| crystal | space group | theory | remark | result |
|---|---|---|---|---|
| perovskite BaZrS₃ (101) | - | r2SCAN+rVV10 | may be polar | surface energy 0.75 J/m2 |
| BeB₂O₄ | R3̄, #148 | DD-r2SCANH | - | calculated energy band gap 11.61 eV |
| ScTiBe₂Ge₂ | P3̄m1, #164 | DFT-r2SCAN | - | mass per unit volume 4.93 g/cm³; formation energy ΔE_cp relative to the most competing phases 25 meV per atom; cohesion energy 4.56 eV/atom; total density of states (TDOS) at E_F 0.38 per eV per atom |
| HfZrC | R-3m | DFT-r2SCAN | - | E_form -0.73 eV/atom |